DFT results

r²SCAN+rVV10 predicts that an iridium-for-platinum substitution (Ir$_{\mathrm{Pt}}$) (site 1 of 4) in AgPt$_9$V$_2$ in P4/mmm (substitution level 1/18) has a substitution energy E$_{sub}$ of 0.84 eV.